Computed values

Compound & Space group & Method & Volume [Å³/atom] \\
\hline
YTaCu2Si4 & P4mm & DFT-PBEsol & 15.4 \\